Computed values

| crystal | case | theory | remark | log10(R_W(110)/R_SiO<sub>2</sub>) for uptake at 150 °C | log10(R_W(110)/R_SiO<sub>2</sub>) for uptake at 250 °C |
|---|---|---|---|---|---|
| bare W(110) as against amorphous SiO<sub>2</sub> with 4.1 × 10¹⁴ OH/cm² | initial uptake of AlCl3 after the inhibitor (dimethylamino)trimethylsilane (100 Pa; a layer with a one-molecule gap in each cell wherever it stays), precursor pressure of 10 Pa | transition-state theory on optB88-vdW//r2SCAN+rVV10 (no better than guessing on published processes) | r2SCAN+rVV10 missed its lab check on sticking probabilities; first steps on ideal surfaces, not a film's selectivity; one patch of a glass that a learned potential made; the reference surface relaxed to a lower form; the slab has a lower form; this approach missed its lab check on selectivity; uptake on SiO2 may be too high; uptake on W(110) may be too high | 0.0 | 0.0 |